| crystal | symmetry | system | theory | remark | relaxation energy (charge -1, from the geometry of charge 0) [eV] | Huang Rhys factor (charge -1, from the geometry of charge 0) |
|---|---|---|---|---|---|---|
| monoclinic HfO2 | P21/c | interstitial F next to interstitial H, net spin 0 μB at charge 0 and 1 μB at charge -1 | r2SCAN | one charge is never the lowest (negative U); one charge would lose its carrier to a band; from an extrapolated curve; such values missed their lab check | 0.56 | 17 |